Li2AgP in P63/mmc, #194
functional: HSE06
density ρ: 4.07 g/cm3
energy relative to competing phases: -11 meV/atom

Tl2TeO3 in C2, #5
functional: optB86b-vdW
density ρ: 7.42 g/cm3